Simulation summary

Calculations on Ac2Ag2In (Cmmm) with r2SCAN meta-GGA yield a ρλ along the worst axis of 25.0 ×10⁻¹⁶ Ω m².
Calculations on Y5PdAg4 (P4/mmm) with r2SCAN meta-GGA (remark: metallic, and in good metals electrons carry most of the heat) yield a ratio of bulk to shear moduli (K/G) of 2.56, a longitudinal wave speed c_L of 4.08 km/s, a transverse sound velocity of 2.07 km/s, an average sound velocity of 2.32 km/s, a characteristic Debye temperature Θ of 241 K and a minimal lattice thermal conductivity (k_min) of 0.56 W m-1 K-1.
Calculations on Ni2Pt6Ga (C2/m) with r2SCAN meta-GGA yield an unsigned on-site spin magnetic moment (Ni, w/ SOC) of 0.97 Bohr magnetons, an unsigned on-site spin magnetic moment (Pt, w/ SOC) of 0.14 Bohr magnetons and a total spin moment M_spin with spin–orbit coupling (SOC) of 2.60 μB per formula unit.
Calculations on NaMnFeS3 (P21/m) with r2SCAN meta-GGA yield a density of states at the Fermi level of 0.20 per eV per atom.
With r2SCAN meta-GGA, we obtain for Cr2FeCo9 (P4/mmm) a volume magnetization μ_0M of 0.91 T and a degree of spin polarisation at the Fermi energy of -81 %.
With r2SCAN meta-GGA, we obtain for AcB12H12 (P31c) a total magnetic moment per atom of 0.0 μB/atom.
Calculations on Ac2FeN3 (Immm) with r2SCAN meta-GGA yield a formation energy per atom of -1.0 eV atom⁻¹.
With r2SCAN meta-GGA, we obtain for Sr2NiZn3Ga4 (P-4m2) a perceptual lightness L* of 80, a color coordinate a* of 7, a b* coordinate in CIELAB colour space of 3 and a CIELAB chroma of 7.
Calculations on Ti3Pd5 (Ibam) with r2SCAN meta-GGA yield a density of states at the Fermi level of 0.67 per eV per atom.
Calculations on KMnTiCl6 (C2/c) with r²SCAN+U+rVV10 yield an electron eff. mass (4° off the (100) normal) of 7.6 m₀ and an electron mass 4° off the c-axis of 40 m₀.
Calculations on ordered Y2Sn0.5Ge0.5Te (I-4m2) with r²SCAN+rVV10 yield an yttrium 4d density of states at the Fermi energy per eV per yttrium atom of 0.15, a tin 5s density of states at the Fermi energy per eV per tin atom of 0.001, a tin 5p density of states at the Fermi energy per eV per tin atom of 0.18, a germanium 4s density of states at the Fermi energy per eV per germanium atom of 0.00, a germanium 4p density of states at the Fermi energy per eV per germanium atom of 0.13 and a tellurium 5s density of states at the Fermi energy per eV per tellurium atom of 0.00.
Calculations on phenacite-type lithium tungsten oxide with r2SCAN meta-GGA yield a ratio of bulk to shear moduli (K/G) of 2.48, a longitudinal wave speed c_L of 3.95 km/s, a transverse sound velocity of 2.02 km/s, an average sound velocity of 2.26 km/s, a characteristic Debye temperature Θ of 283 K and a minimal lattice thermal conductivity (k_min) of 0.78 W m-1 K-1. Experimentally, it has a Debye temperature of 205 K (uncertainty 40 K, X-ray diffraction).
Calculations on Tl2CdSnBr6 (R3) with r²SCAN+rVV10 yield an E(VB) − E(VB−1) of 0.95 eV.
Calculations on K2TlGaBr4 (P2/m) with r²SCAN+rVV10 yield an E_above_hull of 84 meV/atom, an atomisation energy per atom of 2.97 eV atom⁻¹, a mass density of 4.08 g/cm3 and a ΔE_f with SOC of -1.299 eV atom⁻¹.
With r2SCAN meta-GGA, we obtain for Ba2Ag6ZnSn (R-3m) an absorptive part of the interband relative permittivity at 0.5 eV of 80, an absorptive part of the interband relative permittivity at 0.75 eV of 38, an absorptive part of the interband relative permittivity at 1 eV of 31, an absorptive part of the interband relative permittivity at 1.25 eV of 26, an absorptive part of the interband relative permittivity at 1.5 eV of 23 and an absorptive part of the interband relative permittivity at 2 eV of 13.
Calculations on Mg3Pt4Ga (I4/mmm) with r2SCAN meta-GGA yield a bulk modulus B_0 of 153 GPa.
Calculations on Li6Ni2O7 (P-1) with r²SCAN+U yield a m_e* at 12° from [1−10] of 1.4 m₀, an electron effective mass in a direction tilted 20 degrees from the perpendicular to the ab plane of 2.8 m₀ and a m_e* at 15° from [111] of 14 m₀.
With r2SCAN meta-GGA, we obtain for La2Ru2Ge2B (C2/m) a modulus of the ruthenium nuclear quadrupole coupling e²Qq/h of 27.1 MHz, a highest ν_NQR(Ru) of 7.76 MHz, an electric field gradient V_zz at Ge of 10.1 ×10²¹ V/m², an asymmetry parameter of the electric field gradient at Ge of 0.84, a modulus of the germanium nuclear quadrupole coupling e²Qq/h of 47.8 MHz and a highest ν_NQR(Ge) of 7.49 MHz.
With r2SCAN meta-GGA, we obtain for Ho7Rh3 (P63mc) a hyperbolic bandwidth of 0.00 eV and an avg. Im ε_inter for λ from 800 to 2500 nm of 45.
Calculations on Rb3KAu6S5 (P31m) with r²SCAN+rVV10 shifted to the HSE06 gap yield a long-wavelength refractive index of 2.23, a high-frequency dielectric constant ε_∞ of 4.97, an index of refraction n for 589 nm light of 2.35, a long-wavelength refractive-index anisotropy of 0.172, a birefringence at 589 nm of 0.207 and a constringence of 13.
Calculations on FeCu2Al7 (P4/mnc) with r2SCAN meta-GGA yield an avg. Im ε_inter for λ from 800 to 2500 nm of 39.
With HSE06 hybrid DFT, we obtain for AcCrRuO6 (C2) a computed band-gap energy of 2.1 eV.
With r²SCAN+rVV10, we obtain for AlSeI (Pca21) an electric field gradient V_zz at I of 50.9 ×10²¹ V/m², an asymmetry parameter of the electric field gradient at I of 0.05, a modulus of the iodine nuclear quadrupole coupling e²Qq/h of 847 MHz and a highest ν_NQR(I) of 254 MHz.
With r2SCAN meta-GGA, we obtain for CaAu2Ga3 (C2/m) an average Bader volume of Ca of 13.5 Å³, an average Bader volume of Au of 26.2 Å³ and an average Bader volume of Ga of 17.1 Å³.